DFT results

We ran r2SCAN on ordered SrSn0.25Si0.75 (Pmm2) (remark: metallic, and in good metals electrons carry most of the heat) and found that its B/G is 1.40, its v_l is 4.67 km s⁻¹, its S-wave velocity V_S is 2.82 km s⁻¹, its Debye sound velocity v_D is 3.12 km s⁻¹, its Debye temperature θ_D is 300 K and its minimum lattice thermal conductivity is 0.60 W/(m·K).
We ran r2SCAN+rVV10 on SnSr2As2 (P4/mbm) and found that its interband contribution to ε_2 at 0.5 eV is 36, its interband contribution to ε_2 at 0.75 eV is 21, its interband contribution to ε_2 at 1 eV is 17, its interband contribution to ε_2 at 1.25 eV is 14, its interband contribution to ε_2 at 1.5 eV is 14 and its interband contribution to ε_2 at 2 eV is 13.
When shandite-type Pb2Pd3S2 is calculated with r2SCAN, the electronic density of states at the Fermi level N(E_F) is 0.26 per eV per atom.
We ran r2SCAN+U on BaVO3 (Pm-3m) and found that its Drude plasma energy ħΩ_p is 3.11 eV, its r.m.s. Fermi speed is 3.92 ×10⁵ m/s, its bulk resistivity × electron mean free path is 19.9 ×10⁻¹⁶ Ω m² and its degree of spin polarization of the current is 100 %.
We ran r2SCAN on pyrite-type MnSe2 (Pa-3) and found that its DOS effective mass m_d* of the conduction band is 4.8 m_e, its N_c at 300 K is 2.7e+20 cm⁻³, its spacing of the two lowest conduction bands in the spin channel of the CBM is 0.00 eV, its hole effective mass is 0.74 m_e, its valence-band density-of-states effective mass is 0.85 m_e and its effective DOS N_v (T = 300 K) is 2e+19 cm⁻³.
We ran r2SCAN on NiWB (Pnma) and found that its occupation n_5d per W atom is 4.9, its barycentre of the filled part of the W 5d band referenced to the Fermi energy is -3.89 eV, its occupation n_3d per Ni atom is 8.7, its barycentre of the filled part of the Ni 3d band referenced to the Fermi energy is -3.06 eV, its occupation n_2p per B atom is 2.8 and its barycentre of the filled part of the B 2p band referenced to the Fermi energy is -4.85 eV.
We ran r2SCAN on PtMg4Si2 (R-3m) and found that its average Bader volume of Mg is 7.1 Å^3, its average Bader volume of Pt is 36.6 Å^3 and its average Bader volume of Si is 38.1 Å^3.
When Ga4CuRh3Y2 (P-4m2) is calculated with r2SCAN, the NN Cu–Ga separation is 2.47 angstrom, the NN Rh–Ga separation is 2.47 angstrom and the NN Y–Rh separation is 3.04 angstrom.
When Lu2NCl3 (C2/m) is calculated with r2SCAN+rVV10, the ΔH_f is -2.45 eV/atom.
We ran r2SCAN on Cr3Rb2As3 (Amm2) and found that its d(log moment)/d(log volume) is 0.45 and its bulk modulus of elasticity is 29.7 GPa.
We ran r2SCAN on NiPt3 (Cmmm) and found that its mean Bader charge on nickel atoms is 0.54 e and its mean Bader charge on platinum atoms is -0.18 e.
We ran r2SCAN on InCa3O (Pm-3m) and found that its shear modulus is 30.4 GPa, its E is 76.9 GPa, its Poisson's coefficient ν is 0.26, its ρ is 3.63 g/cc, its bulk modulus of elasticity is 54.2 GPa and its A_U is 2.2.
When PuNaRbF6 (P-31c) is calculated with r2SCAN+U, the E_hull is 81 meV per atom and the ρ is 4.24 g/cc.
When La6CN3F2 (C2/m) is calculated with r2SCAN, the compression modulus is 101 GPa.
When Cs2BaCd2O4 (C2/m) is calculated with r2SCAN, the ΔH_f is -1.60 eV/atom.
We ran r2SCAN on GaPd4Ba2Ge3 (P-4m2) and found that its modulus of the gallium nuclear quadrupole coupling e²Qq/h is 3.15 MHz and its highest ν_NQR(Ga) is 1.57 MHz.